DFT results

| Compound | System | Functional | Remark | Average length of the stretching bonds [Å] |
|---|---|---|---|---|
| amorphous SiO2 with 4.1 OH per nm² | band of the symmetric Si-O stretch of OH bonded to Si (mixed with the motion of the slab's own bonds; one mode per cell) at the reacting site after the step O-H* + SiMe3Cl → O-SiMe3* + HCl, 1.5 nm² cell | rev-vdW-DF2 | one small patch, and a learned potential made the glass; the product may have lower forms | 1.636 |